{"compound": "LaAlO₃ in the amorphous state", "system": "one Kr atom, lowest-energy site in one cell, centered 2.32 Å from the nearest atom of the pristine glass, shortest contact Kr–O 2.80 Å", "method": "r2SCAN on r2SCAN+rVV10 geometries", "remark": "not checked against measurements; a learned potential made the glass; the energy may include a settling of the glass", "solution energy (from the free gas, negative if bound) [eV]": 1.23}